Task: estimate the GGA-PBEsol result for Ag2In2Sn (space group Cm).
Answer: distance from indium to the closest atom in its first coordination shell 2.920 Å and maximum first-shell bond length around indium 3.511 Å

Q: What does GGA-PBEsol give for In4PSb3 (space group Cm, #8)?
A: The distance from indium to the closest atom in its first coordination shell is 2.555 Å and the maximum first-shell bond length around indium is 2.864 Å.

Q: What does r²SCAN give for ZnInSiN3 (space group Cc, #9)?
A: The distance from indium to the closest atom in its first coordination shell is 2.117 Å and the maximum first-shell bond length around indium is 2.186 Å.

Q: What does GGA-PBEsol give for InGaO3 (space group C2/m, #12)?
A: The distance from indium to the closest atom in its first coordination shell is 2.066 Å and the maximum first-shell bond length around indium is 2.371 Å.